Calculated properties

| compound | case | functional | remark | average interatomic distance in the bonds that stretch [Å] |
|---|---|---|---|---|
| (101) surface of α-cristobalite SiO2 with 4.9 Q³ silanols/nm² | band of the C-C stretch of CH2 bonded to two C (mixed with the skeletal bend at CH2 bonded to two C; C-C stretch of CH2 bonded to C and N; one mode per cell) at the reacting site after the step O-H* + SiMe3(NC4H8) → O-SiMe2(NC4H8)* + CH4, 1.6 nm² surface cell | PBEsol | the product may have lower forms | 1.544 |